[r2SCAN] tantalum vanadium oxide TaVO4 in Pmc2_1, no. 26: lowest Γ-point phonon frequency excluding acoustic modes (imaginary reported as negative) = 30.30 cm^-1